DFT results

Ru(0001) (clean surface), surface Ru atom (bonded to 9 Ru, and to C of the adsorbate; level with the adsorbate-free surface's top heavy atom; one of 3 alike) beside reacted tricarbonyl(1,3-cyclohexadiene)ruthenium (split into C8H8O2Ru (on Ru) and CO (on Ru)), surface coverage 0.99 nm⁻² / r²SCAN ΔSCF on r²SCAN+rVV10 geometries (remark: its lab check passed, but had no case like this; other products may be lower) / core-level Ru 3d5/2 binding energy (from the Fermi level, calibrated to one measured line) 279.61 eV / core-level Ru 3d5/2 binding-energy shift (relative to the substrate's own line) -0.38 eV / initial-state part of the Ru 3d5/2 shift (relative to the substrate's own line) -0.34 eV / final-state (screening) part of the Ru 3d5/2 shift (relative to the substrate's own line) -0.04 eV